Task: estimate the PBEsol on rescaled r2SCAN geometries result for the N_i defect in trigonal W2C (P-31m) (another low site, N next to 6 W and 1 C, host C displaced off the lattice sites, 2.02 Å from the nearest ideal W site) (remark: not checked against measurements; the lowest interstitial has a host atom off its site, which may take a high barrier to reach).
Answer: ΔE vs. r2SCAN ground-state site (N coordinated by 6 W, off-site host C), excl. ZPE 0.04 eV

Task: estimate the RPBE//r2SCAN+rVV10 result for the reaction PH3(g) + Cl* → PH2* + HCl(g) (exchange with a surface group; the molecule's H atom bonds to the surface group's Cl atom, and the rest of the molecule stays on the surface) at a surface In atom at the trench's edge on otherwise clean InAs(001) with the β2(2×4) reconstruction (a neighbouring As bears H, 2.96 nm² cell) (remark: not checked against measurements).
Answer: ΔE_ads before reaction (negative if bound) -0.18 eV, energy of reaction between isolated reactants and isolated products 1.13 eV, E_rxn at the most stable site found (separated products vs. separated reactants) 0.72 eV, reaction energy ΔE, separated reactants → adsorbed products (before desorption) 1.06 eV and product desorption energy 0.07 eV

Q: What does rev-vdW-DF2 give for AlH(N(CH3)2)2 adsorbed on the mixed Al/Ru termination of RuAl(110)?
A: The change in zero-point vibrational energy (ZPVE) upon adsorption is -0.05 eV, the net Bader charge of the adsorbate is 0.26 e, the ΔΦ (after minus before adsorption) at one adsorbate per 1.01 nm² is -0.99 eV and the highest harmonic vibrational frequency of the adsorbate is 3059 cm^-1.

Task: estimate the PBE0-D3(BJ)/SMD//B3LYP-D4 result for water attack on cluster-modeled SiGe (GeH(SiH3)2-OH) with Ge-O bond rupture in aqueous solution (3 further explicit waters, in pure water, associative path) (remark: this method missed its lab check).
Answer: Gibbs free energy of the reactant complex relative to the separated reactants at 25 °C 10.3 kJ mol⁻¹, relative Gibbs energy of the intermediate adduct (25 °C, separated reactants taken as zero) 100.5 kJ mol⁻¹ and product-complex free energy at 25 °C, referenced to the free reactants 13.1 kJ mol⁻¹